Computed values

Compound; Symmetry; Functional; Remark; ΔH_mix relative to Sc2Zn3Si (Fmmm) and Sc2Zn3Ge (Fmmm) [meV atom⁻¹]
Zn6Sc4SiGe; Fmm2, #42; PET-MAD-S 1.6 (machine-learned potential); doubtful: the cell and its end members may not have kept one structure; 0.118